## orthorhombic copper zinc silicon sulfide, copper-on-zinc antisite defect (Cu_Zn)
r²SCAN with HSE06 band edges results
no. of unpaired e⁻ (charge 0): 1
no. of unpaired e⁻ (charge -1): 0.00

## Sr2Zn2As3 (C2/m, no. 12), arsenic vacancy (V_As), site 4i at 0.43 0 0.38
r²SCAN with HSE06 band edges results
no. of unpaired e⁻ (charge +1): 0.00
no. of unpaired e⁻ (charge 0): 1
no. of unpaired e⁻ (charge -1): 0.00

## rubidium hexachloroplatinate (Fm-3m, no. 225), substitutional oxygen impurity at the chlorine site (O_Cl)
r²SCAN+rVV10 with HSE06 band edges results
no. of unpaired e⁻ (charge +1): 2
no. of unpaired e⁻ (charge 0): 1
no. of unpaired e⁻ (charge -1): 0.00

## double perovskite Sr2ZnMoO6 (I4/m, no. 87), zinc-on-molybdenum antisite defect (Zn_Mo)
r²SCAN with HSE06 band edges results
no. of unpaired e⁻ (charge 0): 0.00
no. of unpaired e⁻ (charge -1): 1
no. of unpaired e⁻ (charge -2): 2
no. of unpaired e⁻ (charge -3): 1
no. of unpaired e⁻ (charge -4): 0.00

## MgZnSe2 (I-42d), Zn vacancy
r²SCAN+rVV10 with HSE06 band edges results
remark: further charges may be stable
no. of unpaired e⁻ (charge +2): 0.00
no. of unpaired e⁻ (charge -1): 1
no. of unpaired e⁻ (charge -2): 0.00

## Y3GaS6 (Cmc21, no. 36), gallium-on-yttrium antisite defect (Ga_Y), site 8b at 0.18 0.4 0.09
r²SCAN with HSE06 band edges results
no. of unpaired e⁻ (charge +2): 0.00
no. of unpaired e⁻ (charge 0): 0.00
no. of unpaired e⁻ (charge -1): 1
no. of unpaired e⁻ (charge -2): 0.00

## BaSn2O3 (C2/c), Sb on Sn's site
r²SCAN with HSE06 band edges results
remark: further charges may be stable
no. of unpaired e⁻ (charge +1): 0.00
no. of unpaired e⁻ (charge 0): 1

## CaGeSiO5 (C2/c, no. 15), oxygen vacancy (V_O), site 8f at 0.19 0.43 0.91
r²SCAN with HSE06 band edges results
no. of unpaired e⁻ (charge +2): 0.00
no. of unpaired e⁻ (charge 0): 0.00
no. of unpaired e⁻ (charge -1): 1
no. of unpaired e⁻ (charge -2): 0.00

## Sr6Y2Al4O15 (C2, no. 5), substitutional magnesium impurity at the yttrium site (Mg_Y)
r²SCAN with HSE06 band edges results
no. of unpaired e⁻ (charge +1): 0.00
no. of unpaired e⁻ (charge 0): 1
no. of unpaired e⁻ (charge -1): 0.00

## CdBeS2 (Pna21, no. 33), sulfur self-interstitial (S_i)
r²SCAN with HSE06 band edges results
no. of unpaired e⁻ (charge +2): 0.00
no. of unpaired e⁻ (charge +1): 1
no. of unpaired e⁻ (charge 0): 0.00
no. of unpaired e⁻ (charge -2): 0.00

## Zn2MoO4(TeO3) (P21, no. 4), tellurium vacancy (V_Te)
r²SCAN with HSE06 band edges results
remark: further charges may be stable
no. of unpaired e⁻ (charge +2): 0.00
no. of unpaired e⁻ (charge +1): 1
no. of unpaired e⁻ (charge 0): 0.00
no. of unpaired e⁻ (charge -2): 0.00
no. of unpaired e⁻ (charge -3): 1
no. of unpaired e⁻ (charge -4): 0.00

## GeAt4O12 (P-1, no. 2), substitutional aluminum impurity at the germanium site (Al_Ge)
r²SCAN with HSE06 band edges results
no. of unpaired e⁻ (charge +2): 1
no. of unpaired e⁻ (charge +1): 0.00
no. of unpaired e⁻ (charge -1): 0.00

## tin disulfide (Fd-3m, no. 227), substitutional niobium impurity at the tin site (Nb_Sn)
r²SCAN with HSE06 band edges results
remark: further charges may be stable
no. of unpaired e⁻ (charge +1): 0.00
no. of unpaired e⁻ (charge 0): 1
no. of unpaired e⁻ (charge -1): 2

## γ-tellurium dioxide, substitutional antimony impurity at the tellurium site (Sb_Te)
r²SCAN with HSE06 band edges results
no. of unpaired e⁻ (charge +1): 0.00
no. of unpaired e⁻ (charge 0): 1
no. of unpaired e⁻ (charge -1): 0.00

## Hf3O3N2 (Cm), interstitial N
r²SCAN with HSE06 band edges results
remark: further charges may be stable
no. of unpaired e⁻ (charge +5): 0.00
no. of unpaired e⁻ (charge +3): 0.00
no. of unpaired e⁻ (charge +1): 0.00
no. of unpaired e⁻ (charge 0): 1
no. of unpaired e⁻ (charge -3): 0.00

## sodium orthoplumbate (P-1, no. 2), substitutional manganese impurity at the lead site (Mn_Pb)
r²SCAN with HSE06 band edges results
remark: further charges may be stable
no. of unpaired e⁻ (charge +2): 1
no. of unpaired e⁻ (charge +1): 2